DFT results

ordered HgTe0.8Se0.2 in No. 160 by HSE06 with spin–orbit coupling => a-axis Seebeck coefficient α_a (undoped, T = 300 K) 5 uV/K, a-axis Seebeck coefficient α_a (undoped, T = 600 K) -24 uV/K, a-axis Seebeck coefficient α_a (undoped, T = 900 K) -32 uV/K
Ba2 S6 Ta1 Zr1 in No. 14 by HSE06 with spin–orbit coupling => 300 K thermoelectric power (TEP) without doping -9 uV/K, 600 K thermoelectric power (TEP) without doping -18 uV/K, 900 K thermoelectric power (TEP) without doping -27 uV/K